With B2GP-PLYP-D3(BJ)//ωB97X-D3(BJ), we obtain for gaseous CoMe(CO)3 (name: tricarbonyl(methyl)cobalt) (remark: a ground state's spin is unsure) a ΔE_elec(triplet − singlet) of 1.19 eV. Calculations on the gas-phase dissociative ionization e⁻ + Ni(CO)3(thf) → Ni(CO)3 + THF⁺ + 2 e⁻ (thf: tetrahydrofuran) with ωB97M-V//ωB97X-D3(BJ) (remark: not checked against measurements) yield a thermochemical threshold Eth(0 K) of 9.59 eV. With RPBE//rev-vdW-DF2, we obtain for the cyclo[C(CH₂CH₃)CH₂CH₂CH₂CH₂] surface species on ruthenium (10-15) (remark: the same calculation in rev-vdW-DF2 missed its lab check) a ΔEf [CH₄(g)/H₂(g) reference] of 6.43 eV. With RPBE//r2SCAN+rVV10, we obtain for the reaction Zr(NMe2)2* + 2 F* → Zr vacancy + ZrF2(NMe2)2(g) at a top Zr atom (originally bonded to already come out onto the surface, 6.4 Å from its site, and has 6 F) on F-covered monoclinic ZrO₂(-111), 18.0 F atoms/nm² (1.33 nm² cell of a rebuilt version of the surface) (remark: not checked against measurements; includes a rearrangement of the surface; the surface has many rebuilt forms, and lower ones may exist; the surface is metastable, as it has a lower form) an energy change on desorption of the etch product of 0.30 eV. Calculations on the reaction NH* + O* → OH* + N* on Si-terminated C54-TiSi2(111) with RPBE//rev-vdW-DF2 yield an energy barrier measured from the isolated adsorbed reactants of 0.69 eV. With HSE06 hybrid DFT, we obtain for a Rh interstitial in alpha-alumina (N↑ − N↓ equivalent to 2 μB at q = +1 and 1 μB at q = 0) (remark: the carrier changes its orbital on the way; from an extrapolated curve; such barriers missed their lab check, and real ones can be far lower) a classical barrier to hole trapping by the defect in charge state 0, from configuration-coordinate curves of 2.47 eV. With ωB97M-V//ωB97X-D3(BJ), we obtain for the gas-phase dissociation Ge(SiCl3)Cl3⁻ → Ge(SiCl3)Cl2 + Cl⁻ (remark: not checked against measurements) a ΔE of dissociation at 0 K of 2.09 eV. Calculations on an O atom (bonded to 1 In and 2 Ga; 2.56 Å from the defect) at an O vacancy holding one H (charge -1; as H on metal; the missing O was bonded to 3 Ga; nearest metals Ga at 1.9 Å, Ga at 2.0 Å, Ga at 2.6 Å, Ga at 3.2 Å and Ga at 3.4 Å) in amorphous In-Ga oxide (In:Ga = 1:5) with LAK on r2SCAN geometries (remark: such values missed their lab check; a learned potential made the glass; metals trap two of the electrons, and in HSE06 such forms are almost never as stable as charge +1) yield a ¹⁷O C_Q of 4.39 MHz. Calculations on the decomposition of adsorbed MoO₂(NH) to adsorbed MoO₂ and NH over the Mo/N-terminated (001) surface of β-Mo₂N with harmonic transition-state theory on optB88-vdW//rev-vdW-DF2 (remark: the same calculation in rev-vdW-DF2 missed its lab check on barriers) yield a log10 of the forward rate constant in s⁻¹ at 200 °C of 3.5, a log10 of the forward rate constant in s⁻¹ at 300 °C of 5.2, a log10 of the forward rate constant in s⁻¹ at 400 °C of 6.3 and a base-10 logarithm of the per-site reverse rate constant in s⁻¹ at 300 °C and unit coverages of 1.8. Calculations on Ni on Sc's site in ScAl7N8 [Cm] (an ordered alloy) with DD-RSH-CAM yield a shortest Ni–N bond length, q = +1 of 1.88 angstrom, a Ni displacement from the ideal lattice site, charge state +1 of 0.04 angstrom, a shortest Ni–N bond length, q = 0 of 1.91 angstrom, a Ni displacement from the ideal lattice site, charge state 0 of 0.04 angstrom, a shortest Ni–N bond length, q = -1 of 2.02 angstrom and a Ni displacement from the ideal lattice site, charge state -1 of 0.04 angstrom. Calculations on gaseous Ru(allyl)2⁻ (doublet, anion of: bis(allyl)ruthenium) with ωB97X-D3(BJ) yield a min. Ru-C distance (centre to ligand) of 2.073 angstrom, a max. central atom-ligand distance d(Ru-C) of 2.162 angstrom and an allyl-Ru-allyl angle of 168 degrees. Calculations on an isolated neutral H–Br atom pair (energies in the center-of-mass system, collision at zero impact parameter, lowest state found) with scalar-relativistic CCSD(T) (remark: not checked against measurements) yield a minimum internuclear distance at a collision energy of 1000 eV of 0.1701 angstrom and a minimum internuclear distance at a collision energy of 3000 eV of 0.0887 angstrom. Calculations on tetragonal zirconium trialuminide (averaged over crystallographic orientations, no grain boundaries, Fuchs-Sondheimer p = 0, Strukturbericht D0₂₃) with RPBE + a Boltzmann size-effect model (remark: not checked against measurements; its bulk resistivity comes from a calculation that missed its lab check) yield a resistivity at 295 K for a film thickness of 5 nm of 32.0 micro-ohm cm, a resistivity at 295 K for a film thickness of 10 nm of 22.6 micro-ohm cm, a resistivity at 295 K for a film thickness of 20 nm of 17.3 micro-ohm cm and a resistivity at 295 K for a film thickness of 50 nm of 14.0 micro-ohm cm. With r2SCAN meta-GGA, we obtain for Ca/Zr co-substituted wurtzite AlN with cation-site fractions of 16.7% Ca and 16.7% Zr (film orientation (0001), -1% biaxial strain, Al₃₂Ca₈Zr₈N₄₈ simulation cell, one quasi-random structure) (remark: not checked against measurements) a clamped static relative permittivity perpendicular to the c axis of 10.17 and a static relative permittivity εr along c at constant strain of 13.11. Calculations on Sc_Al–Al_i complex in ScAl [Pm-3m] (most stable of the geometries considered) with r2SCAN + dilute-defect thermodynamics with r2SCAN vibrations (remark: not checked against measurements) yield a lg cd at thermal equilibrium, 400 °C, stoichiometric material, cd per lattice site of -24.9, a base-10 logarithm of the equilibrium number of defects per lattice site at 400 °C in off-stoichiometric material with 0.2 at.% excess aluminum of -26.8 and a base-10 logarithm of the equilibrium number of defects per lattice site at 400 °C in off-stoichiometric material with 0.2 at.% excess scandium of -23.2. With HSE06 hybrid DFT, we obtain for Sb at the N position in gallium nitride (lowest-energy structure taken separately for each charge) (remark: the spin is unsure; not checked against measurements) a hydrostatic strain-induced shift in formation energy for charge state q = +2 at ΔV/V = -1.5%, with EF at the valence band maximum of 438 meV, a hydrostatic strain-induced shift in formation energy for charge state q = +2 at ΔV/V = +1.5%, with EF at the valence band maximum of -427 meV, a ΔE_form (-2% biaxial strain, (001) plane, q = +2, EF at VBM) of 807 meV, a change in defect formation energy at -1% strain under uniaxial stress along [100] for charge state +2, most favorable orientation, Fermi level at the VBM of 208 meV and a change in defect formation energy at +1% strain under uniaxial stress along [100] for charge state +2, most favorable orientation, Fermi level at the VBM of -71 meV. With r2SCAN+rVV10, we obtain for a shorted capacitor of polar (Pca21) Hf0.5Zr0.5O2 (001) between CoAl(110) electrodes (8 cation planes thick, ordered alloy, CsCl-type CoAl strained to fit the film, abrupt single-domain model, polarization counted from cubic fluorite, planes counted from the interface that the polarization points away from) (remark: not checked against measurements; the electrode is strained by up to 6.9%) an electronic density of states D(EF) in cation layer 1 of 0.031 per eV per cation, an electronic density of states D(EF) in cation layer 2 of 0.0021 per eV per cation, an electronic density of states D(EF) in cation layer 3 of 9.5e-05 per eV per cation, an electronic density of states D(EF) in cation layer 4 of 9.1e-06 per eV per cation, an electronic density of states D(EF) in cation layer 5 of 2.5e-05 per eV per cation and an electronic density of states D(EF) in cation layer 6 of 0.00036 per eV per cation. Calculations on the surface reaction CH₃C_ads → CH₃_ads + C_ads at the Co/Si-terminated (100) surface of CoSi with optB88-vdW//rev-vdW-DF2 (remark: not checked against measurements; the surface itself rearranges) yield a reaction energy with each species adsorbed separately of 0.90 eV. With LAK on r2SCAN geometries, we obtain for an In atom (bonded to 5 O at 2.05 to 2.57 Å) in amorphous In-Ga-Zn oxide (In:Ga:Zn = 2:2:1) (defect-free, quenched sample 2) (remark: such values missed their lab check, which had only other elements; a learned potential made the glass) a ¹¹⁵In NMR quadrupolar coupling parameter C_Q of 253 MHz. With binary-encounter-Bethe (BEB) theory on Hartree-Fock orbitals with an ωB97M-V threshold, we obtain for gaseous Rh(Me-amd)(CO) (name: carbonyl(N,N'-dimethylacetamidinato)rhodium) (remark: not checked against measurements; Hartree-Fock's electronic state may differ from DFT's) a Maxwellian-averaged ionization rate coefficient at an electron temperature of 2 eV of 9.9e-16 m³/s, a Maxwellian-averaged ionization rate coefficient at an electron temperature of 3 eV of 5.8e-15 m³/s, a Maxwellian-averaged ionization rate coefficient at an electron temperature of 5 eV of 3.2e-14 m³/s and a Maxwellian-averaged ionization rate coefficient at an electron temperature of 10 eV of 1.5e-13 m³/s. Calculations on the gas-phase ion-pair formation e⁻ + SiF4(NHMe2) → SiF3(NHMe2)⁺ + F⁻ + e⁻ with r2SCAN-D4//ωB97X-D3(BJ) (remark: not checked against measurements) yield a thermochemical threshold Eth(0 K) of 8.54 eV. With rev-vdW-DF2, we obtain for CO₂/NiSi(010) (Ni/Si-terminated, axis convention b < a < c) (remark: this method missed its lab check) a ΔE_ads (negative for stable adsorption) of -1.03 eV and a formation energy referenced to gas-phase H₂O, CH₄ and H₂ of 0.96 eV. With r2SCAN+rVV10, we obtain for a Si atom (in H8NSi3; bonded to 2 H and N, and to Si of the surface) of reacted trisilylamine (split into H8NSi3 (on Si) and H (on Si)) on unpassivated silicon (100) in the p(2×2) tilted-dimer structure (θ = 0.85 nm⁻²) (remark: other products may be lower) a r(Si-H) of 1.49 angstrom, a r(Si-N) of 1.76 angstrom, a Si–Si bond length to the surface of 2.33 angstrom and a vertical position with respect to the top non-H surface atom prior to adsorption of 1.9 angstrom. With ωB97X-D3(BJ), we obtain for gaseous SnMe3(OMe)⁻ (doublet, anion of: methoxotrimethyltin) (remark: the ion is at best metastable) a min. Sn-C distance (centre to ligand) of 2.174 angstrom, a max. central atom-ligand distance d(Sn-C) of 2.281 angstrom, a r(Sn-O) of 2.167 angstrom, a smallest angle subtended at tin by two bonded carbon atoms of 96 °, a largest C–Sn–C bond angle of 103 ° and a smallest ∠(C–Sn–O) of 89 °.